Simulation summary

Compound & Space group & Case & Functional & Remark & Result & experiment \\
\hline
tetragonal MgY$_2$Ga$_2$ & P4/mbm & neutral antisite Y on the Ga sublattice (YGa), 30 atoms per supercell, pure elements as reference & HSE06 & doubtful: it includes the strain energy of another functional's geometry & formation energy 2.50 eV & - \\
NbW2MoSe8 & Cm & neutral W vacancy (site 1 of 2), 24-atom cell, from the pure elements & rVV10 & - & formation energy 2.95 eV & - \\
tetragonal Zr$_4$ZnGa & I422 & Sn dopant on a Ga site (SnGa), 1/4 substitution & rev-vdW-DF2 & - & density of states within about 0.4 eV of the Fermi level 1.194 states/eV per atom & - \\
MgCuP & P63mc & (11-20) surface, 11.8 Å film & SCAN+rVV10 & - & ionization potential 3.91 eV & - \\
monoclinic ordered Mg$_{0.5}$Cd$_{0.5}$Se & Cm & (010) slab, 4.3 Å thick layer & HSE06 & - & ionization potential 6.69 eV & - \\
HfZrSn2S8 & - & (100) film, about 12 Å thick, with Se for the outermost S & HISS & - & electron affinity 5.16 eV & - \\
hexagonal ZnTe & P6$_4$22 & Ge dopant on a Te site (GeTe), 1/12 substitution & HSE06 & - & theoretical widest gap near the Fermi level 1.032 eV; theoretical gap between filled and empty levels 0.000 eV & undoped ZnTe (phase not stated): band gap 2.26 eV (300 K, direct; zincblende and wurtzite not distinguished) \\
Ge4Si3 & I-4m2 & neutral H interstitial, 28-atom cell, Si-rich & r2SCAN & - & formation energy 1.71 eV & - \\